Calculated properties

compound, space group, system, method, "d_min(Ag–P), q = +1 [Å]", "d_min(Ag–P), q = -1 [Å]"
GaAl3P4, P-43m, "point defect Ag_i, alloy with ordered site occupancies", HSE06, 2.47, 2.33